Tl4PbTe3 in I4/mcm, +2.25% biaxial strain in the (001) plane, other dimensions held by DFT-PBEsol → energy relative to the unstrained cell 6.255 meV/atom, mean in-plane stress, positive in tension 1.590 GPa